Calculated properties

With HISS, we obtain for a two-dimensional structure of HfVS₂Se₂ (C2/m, no. 12) (1 layer) a density of states within about 0.2 eV of the Fermi level of 0.214 states/eV per atom, a spin polarisation near the Fermi level of 59.29 % and a largest spin moment on one atom of 1.781 μB.